DFT results

HSE06 on r2SCAN geometries predicts that an O atom (bonded to 1 In and 3 Zn; 3.08 Å from the defect) at interstitial H (charge +1; as a hydroxyl; nearest metals Ga at 2.5 Å, In at 2.6 Å, In at 2.7 Å, In at 2.9 Å and Ga at 2.9 Å) in amorphous-phase InGaZnO4 (remark: such values missed their lab check; a learned potential made the glass; includes a lasting rearrangement of the glass) has an electric quadrupole coupling constant C_Q of the O-17 nucleus of -1.15 MHz.